- clean Co(0001) surface, reaction Hf(NMe2)4 → C8H23HfN4* + H* (by C-H scission; Hf(NMe2)4 = tetrakis(dimethylamido)hafnium) at a full inhibitor layer of 3-hexyne (bound by hexyne → C6H9* + ½ H2; 3.4 per nm²), 1.47 nm² supercell: r²SCAN+rVV10 Bader net atomic charge of the reacting Co at the saddle point 0.05 e, Bader net atomic charge of the reacting C at the saddle point 0.51 e, Bader net atomic charge of the reacting H at the saddle point -0.23 e